Simulation summary

Mg3TiNi8Ge4 in No. 221 / r2SCAN / volume 12 Å3/atom
Ti5V2MnFe16Si8 in No. 139, double counting: fixed, bands: r2scan, kelvin: 600 / r2SCAN+DMFT at 600 K with a fixed double counting / sensitivity of the electrical resistivity to a factor-of-ten decrease in the assumed scattering rate 60 %
marcasite-type RuTe2 in Pnnm / r2SCAN / calculated band-gap energy 0.5 eV; vs experiment: RuTe2 (phase not stated): band gap = 0.25 eV
Y2Zr2O7 in No. 2 / DD-r2SCANH with spin-orbit coupling / calculated band-gap energy 6.8 eV
Y2ScAlN in No. 123 / r2SCAN / density ρ 4.34 g/cc / E_compound − E_competing phases 21 meV per atom / atomization energy per atom 5.21 eV atom⁻¹ / N(EF) 0.48 per eV per atom
AgRh2Ir3Sb4Te2Se6 in No. 2 / r2SCAN+rVV10 / ΔEf -0.5 eV atom⁻¹
SrThAsP in No. 160, temperature: 300, grain: 50 / r2SCAN+rVV10 / highest principal lattice thermal conductivity (LTC) at room temperature from an r2SCAN phonon BTE calculation 8.71 W/(m·K) / mean κ_lat at room temperature with no phonon–isotope scattering (r2SCAN phonon BTE) 7.67 W/(m·K) / four-phonon scattering rate of heat-carrying phonons normalized to their total rate at room temperature (Boltzmann equation, r2SCAN functional) 5.4 % / Λ at κ_cum/κL = 0.5 (r2SCAN phonon BTE, 300 K) 46.7 nm / lattice thermal conductivity κa at room temperature from r2SCAN BTE calculations 8.71 W/(m·K) / BTE-calculated b-direction phonon thermal conductivity κph at room temperature in r2SCAN 8.71 W/(m·K)
AgCu3O2 in R-3m / r2SCAN+U / calculated min. direct gap 0.99 eV
Ir4Sb9As3 in No. 146 / r2SCAN / bulk modulus 115 GPa
La2NiCu3Si4 in P-4m2 / r2SCAN, from the optical spectrum / Drude plasma energy ħω_p 4.87 eV
NaLiMg2Al(PO4)3 in No. 45 / r2SCAN (remark: without LO-TO splitting) / top zone-centre optical mode 1177 cm-1
rutile TaO2 in P42/mnm / r2SCAN / total magnetic moment per atom 0.0 Bohr magnetons per atom